formula & case & functional & remark & result \\
\hline
($\bar{1}$11)-oriented monoclinic HfO$_{2}$ after surface hydroxylation (2.3 × 10¹⁴ terminal and 2.3 × 10¹⁴ bridging OH groups/cm²) & Si atom (bonded to 2 H and 2 N, and to O of the surface) of intact adsorbed SiH2(NEt2)2, coverage = 0.57/nm2 & r2SCAN+rVV10 & - & shortest bond length Si-H 1.47 Å; longest bond length Si-H 1.50 Å; shortest bond length Si-N 1.93 Å; longest bond length Si-N 1.98 Å; bond length Si-O (to the surface) 1.72 Å; height above the adsorbate-free surface's top heavy atom 0.7 Å \\
bare Ge(100), with buckled dimers (p(2×2)) & Si atom (bonded to 3 H and N) of intact adsorbed SiH3(NiPr2), coverage 0.78 per nm² & r2SCAN+rVV10 & - & shortest bond length Si-H 1.47 Å; longest bond length Si-H 1.57 Å; bond length Si-N 1.69 Å; height above the adsorbate-free surface's top heavy atom 2.4 Å \\
AlN(0001) surface with three F atoms per four surface Al atoms & Si atom (bonded to 2 H and 2 Cl) of intact adsorbed SiH2Cl2, coverage = 1.00/nm2 & r2SCAN+rVV10 & the slab has an unscreened polarization field; at best metastable, as a reacted form is lower; a bond of the surface opens & shortest bond length Si-H 1.46 Å; longest bond length Si-H 1.47 Å; shortest bond length Si-Cl 2.09 Å; longest bond length Si-Cl 2.10 Å; height above the adsorbate-free surface's top heavy atom 1.6 Å \\